Calculated properties

Compound & Space group & Case & Theory & Remark & Result \\
\hline
Ti2ZrO6 & Cm, #8 & (010) slab, outermost layer Ti2ZrO6, subsurface Ti2ZrO6, from the bulk band edges & r2SCAN & - & ionization energy 7.09 eV \\
CdCu2GeTe2Se2 & Fmm2, #42 & substitutional nitrogen impurity at the tellurium site (N_Te) & HSE06 & - & transition level ε(0/−) measured from the VBM 0.03 eV; transition level ε(0/−) measured down from the CBM 0.58 eV \\
monoclinic HfO2 & P21/c & N on O's site next to Si on Hf's site & HSE06 & N_O–Si_Hf(+5) can rearrange into a lower defect; shallow levels aren't counted & most positive stable net charge 5 e \\
TaTiN & Pnma, #62 & (100) slab, outermost layer TiN, subsurface TiN & r2SCAN & - & work function Φ 2.79 eV \\
Ga2InSc & P4/mmm, #123 & (111) slab, outermost layer Ga2InSc, subsurface Ga2InSc & r2SCAN & - & displacement of surface scandium atoms away from the middle of the slab -0.12 angstrom; displacement of surface indium atoms away from the middle of the slab 0.42 angstrom; displacement of surface gallium atoms away from the middle of the slab 0.11 angstrom \\
CaNiCoF6 & P42nm & (001) surface, ending in 2 F over Ni, from the bulk band edges & HSE06 & - & electron affinity χ 1.94 eV \\
ordered CuGa0.5Al1.5 & P-4m2, #115 & (101) slab, outermost layer GaAl, subsurface 2 Cu and, on the other side, outermost layer 2 Al, subsurface 2 Cu & r2SCAN & - & mean specific surface energy 1.33 J/m^2; azimuthally averaged mean surface stress (tensile > 0) 0.3 N/m \\
HfNI & R-3m & - & HSE06 & - & calculated single-layer band gap 1.81 eV \\
ordered Hf0.25Zr0.75O2 & P1, #1 & substitutional aluminum impurity at the zirconium site (Al_Zr), Wyckoff site 1a, (x, y, z) = (0.53, 1.0, 0.5), atomic chemical potentials minimizing the defect formation energy & r²SCAN with HSE06 band edges & further charges may be stable & energy of formation for net charge +1 with the electron chemical potential at the VBM 1.34 eV; energy of formation for net charge 0 with the electron chemical potential at the VBM 2.66 eV; energy of formation for net charge -1 with the electron chemical potential at the VBM 3.80 eV \\
Ga7AlP8 & F-43m & (110) surface, ending in Ga3AlP4 over Ga4P4, from the bulk band edges & r2SCAN & - & electron affinity χ 3.70 eV \\
Nb2P3O12 & C2/c, #15 & (100) slab, outermost layer O, subsurface PO & r2SCAN & - & scalar surface stress ½ Tr f (positive if tensile) 0.4 N/m \\
beta-Si3N4 & P63/m & Hf on Si's site next to a vacancy of Si & PBE0 & the host may rearrange around Hf_Si–v_Si(-2); Hf_Si–v_Si(-4) may not be converged; Hf_Si–v_Si can rearrange into a lower defect & transition level ε(2−/4−) measured from the VBM 3.20 eV \\
AuAlTe2 & P42/m & I on Te's site, in the growth that favours it most & r²SCAN+rVV10 with HSE06 band edges & - & ΔHf (EF = E_VBM + Eg/2) 1.29 eV \\
α-Bi2Te3 & - & substitutional zirconium impurity at the bismuth site (Zr_Bi) & DD-RSH-CAM & further charges may be stable & transition level ε(+/0) measured from the VBM 0.72 eV; transition level ε(+/0) measured down from the CBM 0.00 eV \\
double perovskite TmSr2SbO6 & - & (010) slab, outermost layer O, subsurface O and SrO & r2SCAN & - & surface energy γ 1.47 J/m^2 \\
Zr5Si2Te & I4/mcm, #140 & (101) slab, outermost layer Zr, subsurface Zr and Zr & r2SCAN & - & work function Φ 3.38 eV \\
Al2Ag2TeS3 & C2, #5 & (110) slab, outermost layer S, subsurface Al, from the bulk band edges & HSE06 & - & electron affinity χ 3.96 eV \\
(GaxSc1−x)2O3 (x = 0.875) & C2/m, #12 & randomly mixed alloy & r2SCAN & - & enthalpy of formation -2.28 eV atom⁻¹ \\
Bi3ScO6 & R-3 & F on O's site, site 18f at 0.02 0.17 0.88, in the growth that favours it most & r²SCAN with HSE06 band edges & further charges may be stable & ΔHf (EF = E_VBM + Eg/2) 0.05 eV \\
SrSiO3 & P-1 & interstitial H & r²SCAN with HSE06 band edges & - & transition level ε(+/−) measured from the VBM 4.15 eV; transition level ε(+/−) measured down from the CBM 2.04 eV \\
orthorhombic perovskite ZrCaS3 & - & substitutional chlorine impurity at the sulfur site (Cl_S), multiplicity 4, Wyckoff letter c, fractional position 0.46, 0.25, 0.63 & r²SCAN with HSE06 band edges & - & transition level ε(+/0) measured from the VBM 2.02 eV; transition level ε(+/0) measured down from the CBM 0.00 eV \\
CuAlxGa1−xS2 (x = 0.625) & I-42d, #122 & randomly mixed alloy & r2SCAN & - & volume per atom 18.4 Å3/atom \\
RhSrSi & P4/nmm, #129 & - & r²SCAN+rVV10 & - & strain ε of the layer when freed from the bulk 0.0 %; bulk interlayer spacing 8.81 angstrom; shortest distance between atoms in adjacent layers 4.45 angstrom \\
Ge3(PO4)F3 & P1 & (1-11) surface, ending in O (out of OF) over GeOF and, on the other side, ending in F (out of OF) over O & r2SCAN & - & mean specific surface energy 0.28 J/m^2; azimuthally averaged mean surface stress (tensile > 0) 0.3 N/m \\